With r2SCAN+DMFT at 600 K with a fixed double counting, we obtain for Fe5Co (space group Cmmm) (double counting: fixed, kelvin: 600) a magnetic ions' share of the states at the poorer edge of the gap by DMFT, taken as 0 if there is no gap or a wide band sets it of 0.00 %.